crystal & space group & system & method & ¹⁴N HFC principal value A$_{ii}$ (lowest in magnitude) [MHz] & ¹⁴N HFC principal value A$_{ii}$ (second largest in magnitude) [MHz] & principal ¹⁴N hyperfine coupling constant of largest magnitude [MHz] & core contribution to A$_{iso}$(¹⁴N) [MHz] \\
\hline
wurtzite AlN & - & substitutional Ca on the Al site next to substitutional Zn on the Al site, charge -1, spin 1/2, about Cs symmetry, nucleus: N with 3 Al at 1.84 to 1.86 Å and 1 Zn at 1.99 Å, 3.08 Å from the atom with the most spin, mean of 2 alike & HSE06 hybrid DFT & 0.12 & 0.18 & 4.77 & -1.38 \\
cubic BN & - & substitutional C on the N site next to substitutional C on the N site, charge +1, spin 1/2, about C2v symmetry, nucleus: N with 4 B at 1.54 to 1.57 Å, 2.43 Å from the atom with the most spin, mean of 2 alike & HSE06 hybrid DFT & 6.21 & 6.81 & 20.2 & -4.65 \\
beta-Si3N4 & P63/m & vanadium (V, which isn't a vacancy) on Si's site, charge -1, spin 1, about Cs symmetry, nucleus: N with 2 Si at 1.69 Å and 1 V at 1.94 Å, 1.94 Å from the atom with the most spin & HSE06 hybrid DFT & -4.42 & -4.72 & -4.73 & -0.07 \\
wurtzite GaN & P6$_3$mc & substitutional F on the N site next to substitutional Li on the Ga site, charge +1, spin 1/2, about Cs symmetry, nucleus: N with 4 Ga at 1.95 to 1.96 Å, 3.0 Å from the atom with the most spin, mean of 2 alike & HSE06 hybrid DFT & 1.16 & 1.20 & 8.90 & -2.47 \\